Simulation summary

AgPdAl2 in Fm-3m; PBE; calculated band gap 0.0 eV
InGaO3 in Cm, N substituting for O (next to 1 Ga and 3 In), 8.33% N; PBE; calculated widest gap near the Fermi level 0.813 eV; calculated gap between filled and empty levels 0.000 eV [experimental value: undoped InGaO3 (β-Ga2O3 type, C2/m): band gap 3.3 eV (approximate)]
Al5In3P8 in Cm, Ga_Al (site 4 of 5), 1 out of 10; r2SCAN (remark: doubtful: it includes the strain energy of another functional's geometry); substitution energy 0.5 eV
orthorhombic copper germanium selenide, (010) slab, film 5.9 angstroms in thickness; r2SCAN (remark: doubtful: it includes the strain energy of another functional's geometry); surface energy 0.3 J/m2
InAlScYN4 in Pmm2; PET-OMat-S+D3(BJ) (machine-learned potential) (remark: doubtful: the cell and its end members may not have kept one structure); energy of mixing from YScIn2N4 and YScAl2N4 in the Pmm2 structure 91.95 meV/atom
silver in R-3m, (10-11) slab, film 12.3 angstroms in thickness; r2SCAN; work function 4.4 eV [experimental value: Ag (phase not stated): work function 4.3 eV (vacuum work function)]
Al4Ag3 in I4/mmm; r2SCAN; lattice constant a 2.856 Å; lattice constant c 28.19 Å
beta-diniobium carbide in P-31m; optB88-vdW; formation energy -0.6 eV/atom [experimental value: Nb2C (cph metal sublattice): formation enthalpy -195 kJ/mol (298 K)]
Bi2Sb2Se3Te3 in Cm; PET-MAD-S 1.6 (machine-learned potential); lowest optical phonon at the zone centre (negative if imaginary) 36.44 cm⁻¹
TiW2HfO8 in Cmmm, F_O (next to 1 Hf and 2 W), 1 out of 16; RPBE; density of states within about 0.4 eV of the Fermi level 0.346 states/eV per atom
Hg3Zn3Te4Se2 in Cm; PBEsol; mean distance from Se to its 4 nearest neighbours 2.568 Å; mean distance from Te to its 4 nearest neighbours 2.726 Å
Bi2SbTe3 in P3m1, neutral V_Te (site 4 of 6), 36-atom supercell, referenced to the pure elements; revPBE+D3(BJ) (remark: doubtful: it includes the strain energy of another functional's geometry); formation energy 2.1 eV
Zn2SnO3 in Cm; SevenNet-l3i5 (machine-learned potential); formation energy -1.2 eV/atom
tungsten mononitride in P63mc; PBE; density of states within about 0.4 eV of the Fermi level 0.670 states/eV per atom
GaIn3PAs2Sb in Pm; PBEsol; mean distance from In to its 4 nearest neighbours 2.655 Å; mean distance from Ga to its 4 nearest neighbours 2.510 Å
AlGaN2 in P3m1, neutral V_Ga, 36-atom host supercell; LDA (remark: doubtful: the moment doesn't fit the electron count, so bands are partly filled on this k-mesh); net spin moment of the cell 1.223 μB; largest spin moment on one atom 0.360 μB